Simulation summary

crystal; symmetry; system; theory; remark; result; measured
orthorhombic Ca4NAsTe; #63; point defect P_As, substituted fraction x = 1/4; DFT (PBEsol); -; substitutional energy 0.22 eV; -
trigonal IrAl6Si2; #157; -; HSE06 hybrid DFT; doubtful; electronic density of states near the Fermi level (within about 0.4 eV) 0.215 states/eV per atom; -
gamma-TiAl; #123; point defect Ge_Al, substituted fraction x = 1/16; r2SCAN meta-GGA; -; "a 2.812 Å; c 4.044 Å; mean dopant-site bond length (CN = 12) 2.821 Å; relative variation of the volume per atom -0.401 %"; -
tetragonal ordered Mg0.25Zn0.75O (100) surface; #139; 8.5 Å thick film; r2SCAN+D4; -; E_vac − E_CBM 3.21 eV; -
tetragonal SrPtGa3; #107; -; r2SCAN meta-GGA; -; enthalpy of formation -0.74 eV atom⁻¹; -
RbKNaSb; P-3m1; (10-10) surface, 4.9 Å film; MACE-MPA-0 (machine-learned potential); -; surface energy γ 0.23 J/m^2; -
VSe; Pnma; -; DFT (PBEsol); -; "optical reflectance for 589 nm light 49.85 %; n at 589 nm 3.520; n at 193 nm 1.712; imaginary part of the refractive index at 193 nm 2.428"; -
hexagonal SrPt3Si2 (10-10) surface; #194; 3.6 Å thick film; DFT (PBEsol); -; electron work function 4.04 eV; -
monoclinic Zr2CoNi (100) surface; #11; 9.8 Å thick film; DFT (PBEsol); -; surface energy γ 1.71 J/m^2; -
tetragonal Ba2CuO2IBr; #107; -; MACE-MPA-0 (machine-learned potential); -; atomic volume 25.0 Å³/atom; -
tetragonal Co2PtPd (110) surface; #123; 5.6 Å thick film; HSE06 hybrid DFT; doubtful: the cells may be in different spin or electronic states, so their differences needn't come from the stated change; electron work function 4.65 eV; -
InGaSTe; -; 2D slab; DFT (PBEsol); doubtful; E_vac − E_CBM 4.95 eV; -
monoclinic CuIn2Bi2; #15; point defect Mg_In, substituted fraction x = 1/12; DFT (PBEsol); -; electronic density of states near the Fermi level (within about 0.4 eV) 0.390 states/eV per atom; -
trigonal RbLiTeCl6 (11-20) surface; #149; 9.9 Å thick film; r2SCAN+SOC; doubtful: it includes the strain energy of another functional's geometry; surface energy γ 0.24 J/m^2; -
scheelite-type YVO4; #88; point defect Li_V, substituted fraction x = 1/8; HSE06 hybrid DFT; -; "computed largest Eg near the Fermi energy 2.807 eV; computed electronic gap between occupied and empty levels 2.807 eV; net spin magnetic moment per cell 4 μ_B; largest atomic spin magnetic moment 0.802 μ_B"; undoped YVO4 (I41/amd): band gap 3.5 eV (host of activated phosphor)
Sc2Rh5AlB2; P4/mbm; C substituting for B, 1 in 8; r2SCAN meta-GGA; -; computed electronic gap between occupied and empty levels 0.000 eV; -
Ba4BiI5; Immm; neutral Ba vacancy (7-fold site), 30-atom cell; r2SCAN meta-GGA; doubtful; largest atomic spin magnetic moment 0.617 μ_B; -
monoclinic In5Ga2P2As5; #8; -; r2SCAN meta-GGA; -; "a 7.254 Å; lattice parameter b 4.188 Å; c 24.14 Å"; -
trigonal Sc3AsS2; #164; -; DFT (PBEsol); -; "elastic stiffness constant C33 157.9 GPa; elastic stiffness constant C44 84.76 GPa; Poisson's ratio νH in the Hill approximation 0.254; polycrystalline longitudinal sound velocity 6.581 km s⁻¹; polycrystalline transverse sound velocity 3.779 km s⁻¹; Debye temperature (elastic) 477.2 K"; -
tetragonal CdHg2ZnS4 (100) surface; #121; 14.3 Å thick film; DFT-LDA; -; VBM depth below vacuum 6.22 eV; -
tetragonal Mg4PbP2As2; #123; neutral point defect V_Pb, 36-atom simulation cell; r2SCAN meta-GGA; -; "mean radial shift ⟨Δr⟩ of the defect's first neighbours (negative if inward) 0.149 Å; displacement d_max of the most displaced host atom 0.301 Å"; -
Zr4N5; -; slab cut parallel to the (100) plane, ~11 Å thick, outermost N replaced by C; SOGGA; -; computed E_gap 0.00 eV; -
triclinic Cu2C3S3; #2; point defect Pb_S (site 1 of 3), substituted fraction x = 1/12; HSE06 hybrid DFT; doubtful: it includes the strain energy of another functional's geometry; substitutional energy 1.56 eV; -
KH3Cu2P2O8F2; C2/m; -; r2SCAN+D3(BJ); -; largest atomic spin magnetic moment 0.744 μ_B; -